Simulation summary

When the initial uptake of pentakis(dimethylamido)tantalum after the inhibitor acetic acid (100 Pa; a full layer wherever it stays) on bare W(110) versus methylated amorphous SiO2 (a model of SiOCH), with 2.8 Si-CH3 and 1.4 OH per nm² (precursor at 10 Pa) is calculated with transition-state theory on optB88-vdW//r2SCAN+rVV10 (no better than guessing on published processes) (remark: r2SCAN+rVV10 missed its lab check on sticking probabilities; first steps on ideal surfaces, not a film's selectivity; one patch of a glass that a learned potential made; the slab may have a lower form; this approach missed its lab check on selectivity; uptake on W(110) is rough), the log10[uptake rate on W(110) / uptake rate on SiOCH] at 150 °C is -83.4, the log10[uptake rate on W(110) / uptake rate on SiOCH] at 250 °C is -68.3 and the log10[uptake rate on W(110) / uptake rate on SiOCH] at 350 °C is -58.0.